Compound & Space group & System & Theory & Remark & Result & experiment \\
\hline
Sc₃RhCo₂ & #123 & (101) surface plane, film thickness 11.8 Å & PBEsol & - & spin polarization around the Fermi energy 20.14 %; max. atomic spin moment m_s 0.701 μB & - \\
Pt₂Cu₅Ge & #55 & Pd_Pt defect, 1 out of 8 & HSE06 & - & ΔE_sub 0.03 eV & - \\
PdNiCu₄ & #123 & (110) surface plane, film thickness 9.4 Å & r2SCAN & doubtful & N(E) within ~0.2 eV of E_F 0.449 states/eV per atom & - \\
ZrS₃ & #11 & Te_Zr defect, 1 out of 8 & HSE06+D3(BJ) & - & ΔE_sub 6.68 eV & - \\
UBi2 & P4/nmm & - & rVV10 & not the ground state & N(E) within ~0.2 eV of E_F 2.084 states/eV per atom; spin polarization around the Fermi energy 79.37 %; max. atomic spin moment m_s 2.042 μB & ordered moment 2.1 μB (for U, 80 K) \\
LaAuO & #129 & (101) surface plane, film thickness 7.0 Å & HSE06 & - & computed bandgap 1.11 eV & - \\
ZrPd₅Zn₄ & #123 & Hg_Zn defect (site 2 of 2), 1 out of 16 & r2SCAN & - & ΔE_sub 1.18 eV & - \\
Hf₄FeCu₃ & #47 & Pd_Cu defect (next to 4 Cu, 2 Fe and 8 Hf), 1 out of 12 & r2SCAN+SOC & doubtful: it includes the strain energy of another functional's geometry & ΔE_sub -1.05 eV & - \\
CrMn₅Fe₂ & #139 & V_Cr⁰ defect, 32-atom supercell & r2SCAN & doubtful: the cell may not be fully relaxed & N(E) within ~0.4 eV of E_F 0.737 states/eV per atom & - \\
In₃AsS₃ & #8 & (010) surface plane, film thickness 6.1 Å & HSE06 & - & IP 6.16 eV & - \\
Sr3Ru4Sn4 & I-42m & neutral Ru vacancy, 33-atom cell & GAM & - & N(E) within ~0.4 eV of E_F 0.699 states/eV per atom & - \\
MgAg2SiS4 & I-42m & - & r2SCAN & - & C33 83.06 GPa; C44 21.50 GPa; VRH Poisson's ratio 0.372; longitudinal sound velocity v_l (polycrystalline) 4.819 km s⁻¹; transverse sound velocity v_t of the polycrystalline aggregate 2.178 km s⁻¹; Θ_D (elastic) 262.4 K & - \\
y-Y₂Si₂O₇ & - & Se_Si defect (site 2 of 2), 1 out of 8 & HSE06 & - & computed widest DOS gap near the Fermi level E_F 6.512 eV; computed energy separation between the highest filled and lowest empty states 6.512 eV & - \\
Sr3Sc4O9 & R3 & La substituting for Sc (site 2 of 4), 1 in 8 & PET-OMat-S (machine-learned potential) & - & ΔE_sub 0.80 eV & - \\
Sc4AgZn & P4/mmm & (110) surface, 6.9 Å film & HSEsol & doubtful: the differences between the cells may be largely numerical noise or rounding & work function 3.18 eV & - \\
Y₃Au₇Ga₄ & #2 & - & r2SCAN+D3(BJ) & - & N(E) within ~0.4 eV of E_F 0.445 states/eV per atom & - \\
Ti₄BiN₂S & #187 & - & r2SCAN & - & N(E) within ~0.4 eV of E_F 0.500 states/eV per atom & - \\
Ir₂PdSi₂ & #127 & - & r2SCAN & - & unit cell dimension a 7.018 Å; unit cell dimension c 2.776 Å; mass density 13.29 g/cm3; avg. NN distance r_NN 2.496 Å; minimum interatomic distance 2.454 Å & - \\
InAs & - & Ca_In defect, 1 out of 16 & r2SCAN & - & unit cell dimension a 6.139 Å; avg. dopant–NN distance (4 neighbors) 2.817 Å; lattice volume change on a per-atom basis 1.506 % & - \\
HfTaVC₂ & #160 & Ta_Hf⁰ defect, 35-atom supercell & r2SCAN & - & N(E) within ~0.4 eV of E_F 0.348 states/eV per atom & - \\
YFe₂O₄ & #10 & Co_Fe defect, 1 out of 8 & r2SCAN+rVV10 & - & total magnetic moment per cell 1 μB; max. atomic spin moment m_s 3.842 μB & - \\
ScFe₂SnO₆ & #146 & Scᵢ⁰ defect, 40-atom supercell & HSE06 & doubtful: the run may have ended in a false, metastable or unconverged electronic or spin state & N(E) within ~0.4 eV of E_F 0.108 states/eV per atom; spin polarization around the Fermi energy -81.39 %; max. atomic spin moment m_s 3.732 μB & - \\
CaYS₂ & #12 & - & WC & - & atomic volume 21.2 Å³ per atom & - \\
NbZn₂Ga & #123 & Nb_Ga⁰ defect, relative to the pure elements, supercell of 32 atoms & HSE06 & doubtful: it includes the strain energy of another functional's geometry & E_f 1.92 eV & - \\